First-principles data

At the vdW-DF-C09 level, a neutral vacancy on the selenium sublattice in a sheet of GaInSSe (36 atoms per supercell) (remark: doubtful) shows an electron affinity of 4.64 eV.
According to r2SCAN meta-GGA, a (11-20) slab of HgZnSeTe in R3m (6.4 Å thick) has an electron affinity of 4.00 eV.
According to PW91, a (11-20) slab of SnPb4Se4Te in R3m (6.5 Å thick) has an electron affinity of 4.02 eV.
At the DFT-LDA level, the (110) surface of CsCl-type RbBr in Pm-3m (14.4 Å film) shows an electron affinity of 1.74 eV.
At the PBEsol+D3(BJ) level, a (010) slab of aluminum monoxycarbide in Ima2 (7.8 Å thick) shows an electron affinity of 3.74 eV.
At the HSE06@PBE level, a (11-20) slab of AlGaP2 in R3m (5.8 Å thick) shows an electron affinity of 4.81 eV.
At the GGA-PBE level, a (110) slab of zinc-blende boron arsenide (11.9 Å thick) shows an electron affinity of 4.92 eV.
At the r2SCAN meta-GGA level, a (110) slab of chalcopyrite zinc tin arsenide (4.1 Å thick) shows an electron affinity of 4.20 eV.